DFT results

a FrK$_{2}$NbO$_{4}$(100) slab (space group I$\bar{4}$2m) (slab thickness = 16.2 Å) was studied in mBEEF, where its valence band maximum below the vacuum level equals 5.62 eV.

Within DFT-r2SCAN, BaSnSO2 (space group P4/mmm) (remark: doubtful: the cell and its end members may not have kept one structure) is found to have an enthalpy of mixing ΔH$_{mix}$ from the Pm$\bar{3}$m end members BaSnO$_{3}$ and BaSnS$_{3}$ of 203.5 meV atom⁻¹.

Co$_{2}$NiCu (space group I$\bar{4}$m2) was studied in DFT-PBEsol, where its magnetic moment per atom equals 0.96 Bohr magnetons per atom.

Within DFT-HSE06, the (11-20) surface of Al2AsSb (space group P3m1) (6.3 Å film) is found to have an electron affinity χ of 4.30 eV.

Within WC, a TiVC(110) slab (space group I$\bar{4}$2d) (slab thickness = 7.3 Å) is found to have a near-E$_{F}$ spin polarization of 22.45 % and a maximum atom-resolved spin moment of 1.685 Bohr magnetons.

Within optB86b-vdW, YTi2Rh2 (space group I4/mmm) is found to have a DOS near E$_{F}$ (about ±0.2 eV) of 1.000 states/eV per atom.

Within DFT-PBEsol, a RuCoNi$_{2}$(10$\bar{1}$0) slab (space group R$\bar{3}$m) (slab thickness = 5.9 Å) is found to have a mean distance to the closest neighbouring atom of 2.418 angstrom, a distance between the top and bottom atomic planes of the slab of 5.115 angstrom and a minimum atomic pair distance r$_{min}$ of 2.347 angstrom.

Within mBEEF, chlorine at the sulfur position (site 1 of 2) in Ag$_{2}$HgSnS$_{3}$Se (space group Cm) (sublattice concentration 1/12) is found to have a calculated E$_{LUMO}$ − E$_{HOMO}$ of 0.000 eV.

Within DFT (LDA), Sb substituting for Cu in Cu2HgSiS4 (space group Pmn21) (1 in 8) is found to have a calculated largest energy gap near the Fermi level of 0.375 eV and a calculated E$_{LUMO}$ − E$_{HOMO}$ of 0.375 eV.

Rb$_{2}$MnHgCl$_{6}$ (space group Fm$\bar{3}$m) was studied in DFT (LDA) (remark: not the ground state), where its maximum atom-resolved spin moment equals 4.468 Bohr magnetons.

The (001) surface of SrMgGe (space group Pnma) (12.7 Å film) was studied in DFT-HSE06, where its calculated bandgap equals 0.24 eV.

Within PET-MAD-S 1.6 (machine-learned potential), BaAuSn (space group Cmcm) is found to have a mean atomic volume of 31.7 Å3/atom.

a Ca$_{2}$Mn$_{2}$P$_{2}$N(010) slab (space group C2/m) (slab thickness = 7.4 Å) was studied in DFT-r2SCAN (remark: doubtful), where its work function φ equals 3.88 eV.

an Ag$_{2}$HgSiSeTe$_{3}$(010) slab (space group Cm) (slab thickness = 8.8 Å) was studied in DFT-r2SCAN, where its valence band maximum below the vacuum level equals 5.55 eV.

Nb substituting for Si in Fe5Si3 (space group P63/mcm) (1 in 12) was studied in PBEsol+DMFT (remark: doubtful: the cells may differ in a second way, such as a distortion that only some of them made, so their differences needn't come from the stated change), where its maximum dynamically screened moment of a d shell in the paramagnetic state equals 1.722 Bohr magnetons and its maximum equal-time d-shell moment equals 2.296 Bohr magnetons.

CdHg3ZnTe5 (space group Imm2) was studied in Stillinger-Weber (force field), where its Voigt–Reuss–Hill shear modulus equals 16.32 GPa, its modulus of elasticity (Hill average) equals 43.62 GPa, its Voigt-Reuss-Hill Poisson ratio ν$_{VRH}$ equals 0.336, its longitudinal sound velocity v$_{l}$ (polycrystalline) equals 3.027 km s⁻¹, its v$_{t}$ (polycrystal) equals 1.504 km s⁻¹ and its Debye temperature derived from elastic moduli equals 157.3 K.

A (0001) thin film of TaNb$_{2}$Co$_{9}$ (thickness ≈ 12 Å, indices referred to the ordered cell, Pt substituted for the outermost Co) was studied in SCAN+rVV10 (remark: doubtful), where its work function φ equals 5.55 eV.

Within DFT-PBEsol, a B$_{5}$PAs$_{3}$Sb(11$\bar{2}$0) slab (space group R3m) (slab thickness = 3.4 Å) is found to have an E$_{surf}$ of 1.13 J m-2.

Within DFT-r2SCAN, iodine at the selenium position in Zn$_{7}$S$_{4}$Se$_{3}$ (space group R3) (sublattice concentration 1/6) is found to have an energy of substitution of 2.60 eV.

Within DFT-HSE06, the (100) surface of Ca2Hf3O8 (space group C2/m) (10.5 Å film) is found to have a calculated bandgap of 4.48 eV.

Within DFT-HSE06, lithium at the titanium position in A15 Ti$_{3}$Ir (space group Pm$\bar{3}$n) (sublattice concentration 1/24) (remark: doubtful: the cell isn't fully relaxed) is found to have a DOS near E$_{F}$ (about ±0.4 eV) of 0.847 states/eV per atom.

Within DFT-r2SCAN, Ir$_{2}$ZnGa (space group P4/mmm) is found to have an a-axis length of 3.009 angstrom and a unit cell dimension c of 6.022 angstrom.

A neutral scandium vacancy in Sc$_{3}$MnAl$_{3}$Si$_{2}$ (space group P31m) (27 atoms per supercell, pure elements as reference) was studied in DFT-r2SCAN (remark: not the ground state), where its E$_{f}$ equals 2.95 eV.

The (110) surface of Ag3Cu2 (space group I4/mmm) (7.9 Å film) was studied in HSE12s (remark: doubtful: it includes the strain energy of another functional's geometry), where its E$_{surf}$ equals 0.91 J m-2.

an AgCd$_{2}$GaO$_{4}$(100) slab (space group I$\bar{4}$2m) (slab thickness = 12.8 Å) was studied in DFT-PBEsol, where its E$_{surf}$ equals 1.09 J m-2.

MnNb$_{2}$S$_{6}$ (space group C2/m) was studied in DFT-r2SCAN (remark: not the ground state), where its magnetic moment per atom equals 0.32 Bohr magnetons per atom.

Within WC, hafnium at the strontium position in strontium dialuminate (space group C2/c) (sublattice concentration 1/4) (remark: doubtful: it includes the strain energy of another functional's geometry) is found to have an energy of substitution of 4.97 eV.

Within optPBE-vdW, cadmium at the silver position (next to 6 Ag and 6 Co) in Co$_{5}$Ag$_{3}$ (space group P1) (sublattice concentration 1/12) is found to have a DOS near E$_{F}$ (about ±0.4 eV) of 1.111 states/eV per atom, a near-E$_{F}$ spin polarization of -71.49 %, a total spin moment m$_{s}$ of the cell of 32.41 Bohr magnetons and a maximum atom-resolved spin moment of 1.681 Bohr magnetons.

a V$_{2}$Ru$_{3}$Ge$_{2}$(11$\bar{2}$0) slab (space group R3m) (slab thickness = 8.3 Å) was studied in r2SCAN+SOC, where its calculated bandgap equals 0.00 eV.

A neutral nickel vacancy in Ca$_{3}$Ni$_{2}$Zn$_{2}$Sb$_{4}$ (space group P$\bar{3}$m1) (supercell size: 33 atoms) was studied in MGGAC, where its DOS near E$_{F}$ (about ±0.4 eV) equals 0.453 states/eV per atom, its near-E$_{F}$ spin polarization equals -28.87 %, its total spin moment m$_{s}$ of the cell equals 1.986 Bohr magnetons and its maximum atom-resolved spin moment equals 0.352 Bohr magnetons.

Within DFT-HSE06, a Hf$_{2}$CuIn(100) slab (space group I4/mmm) (slab thickness = 8.8 Å) is found to have a work function φ of 4.09 eV.

A neutral zinc vacancy (site 4 of 4) in Rh$_{2}$PdZn$_{9}$ (space group P4/mmm) (48 atoms per supercell, pure elements as reference) was studied in DFT-HSE06 (remark: doubtful: it includes the strain energy of another functional's geometry), where its E$_{f}$ equals 0.90 eV.